Calculated properties

[DFT-LDA] CuAgAu2 (space group P4/mmm, No. 123), (001)-oriented surface: E_surf = 1.32 J/m^2
[r2SCAN meta-GGA] Zr3Zn3C (space group Fd-3m), (211) surface: E_surf = 1.90 J/m^2
[r2SCAN meta-GGA] Cu2ZnSnTe3Se (space group Cm, No. 8), (001)-oriented surface: E_surf = 0.32 J/m^2
[r2SCAN meta-GGA] Ba3Tc2O8 (space group R-3m), (11-20) surface: E_surf = 0.61 J/m^2
[r2SCAN meta-GGA] Pd3Zn (space group I4/mmm, No. 139), (111)-oriented surface: E_surf = 1.56 J/m^2
[r2SCAN meta-GGA] AcHf2N3 (space group Immm, No. 71), (001)-oriented surface: E_surf = 1.21 J/m^2
[r2SCAN meta-GGA] Y2WO6 (space group P2/c), (013) surface (remark: may be polar): E_surf = 1.16 J/m^2
[r2SCAN meta-GGA] Pb7In16ZrO40 (space group Fmm2, No. 42), (011)-oriented surface: E_surf = 1.00 J/m^2
[r2SCAN+rVV10] HgBeTe2 (space group I-42d, No. 122), (114)-oriented surface: E_surf = 0.50 J/m^2
[r2SCAN meta-GGA] KAl(SO4)2 (space group P-3m1), (0001) surface: E_surf = 0.29 J/m^2
[r2SCAN+rVV10] Ba2PtSb2 (space group C2/m, No. 12), (20-1)-oriented surface: E_surf = 0.58 J/m^2
[r2SCAN+rVV10] Cd4ZnS5 (space group I-4m2, No. 119), (101)-oriented surface: E_surf = 0.67 J/m^2
[r2SCAN meta-GGA] Nb3W2B6 (space group Cmmm, No. 65), (101)-oriented surface: E_surf = 2.70 J/m^2
[r2SCAN meta-GGA] Co2MnSn (space group Fm-3m, No. 225), (110)-oriented surface: E_surf = 1.75 J/m^2
[r2SCAN meta-GGA] CuCdIn4 (space group P4/mcc, No. 124), (110)-oriented surface: E_surf = 0.47 J/m^2
[r2SCAN+rVV10] KCaNb2O6 (space group Cmmm), (010) surface: E_surf = 1.20 J/m^2
[r2SCAN meta-GGA] Zr4Re2N (space group Fd-3m), (100) surface: E_surf = 2.47 J/m^2
[r2SCAN meta-GGA] AgCd15Be8O24 (space group P1, No. 1), (13-1)-oriented surface (remark: may be polar): E_surf = 0.92 J/m^2
[r2SCAN meta-GGA] HfTi2O6 (space group Pbcn), (311) surface: E_surf = 1.20 J/m^2
[r2SCAN+rVV10] CaNbO3 (space group Pnma), (010) surface: E_surf = 1.54 J/m^2
[r2SCAN+rVV10] HfZr2N3 (space group P-3m1, No. 164), (10-13)-oriented surface: E_surf = 2.23 J/m^2
[r2SCAN meta-GGA] HoAgTe2 (space group P-421m, No. 113), (100)-oriented surface: E_surf = 0.45 J/m^2
[r2SCAN meta-GGA] TiCuAl (space group Amm2, No. 38), (211)-oriented surface: E_surf = 1.99 J/m^2
[r2SCAN meta-GGA] AgZnGaSe3 (space group Cc, No. 9), (010)-oriented surface: E_surf = 0.36 J/m^2